Q: What does r²SCAN give for the Co_Cu-H_i pair in Cu in Fm-3m (separated by 3.99 Å, 1 host atom adjacent to both, 6 Cu around H, 108-site supercell)?
A: The shortest H-Cu distance is 1.82 Å.